Simulation summary

Formula & Case & Functional & Remark & Isotropic ³¹P hyperfine coupling constant [MHz] & ³¹P anisotropic hyperfine coupling constant b (A∥ = a + 2b) [MHz] \\
\hline
gallium monophosphide & pair made of a cadmium-for-gallium substitution and the hydrogen interstitial (Cd(Ga)–H(i)), charge -1, spin 1/2, about C3v symmetry, nucleus: P with 1 H at 1.51 Å, 3 Ga at 2.35 to 2.36 Å and 1 Cd at 2.68 Å, 1.51 Å from the atom with the most spin & HSE & this charge is never the stable one; the isotropic part lacks core polarization & -78.2 & 10.8 \\